First-principles data

Task: estimate the DD-PBE0 on HSE06 geometries result for the C–Pt complex (C_Si–Pt_Si) in Si (charge -1, spin 1/2, about Cs symmetry, nucleus: Si with 4 Si at 2.35 to 2.37 Å, 5.96 Å from the atom with the most spin, mean of 2 alike) (remark: the isotropic part lacks core polarization).
Answer: isotropic HFCC of ²⁹Si -25.3 MHz and ²⁹Si dipolar hyperfine coupling T (A∥ = a_iso + 2T) -2.05 MHz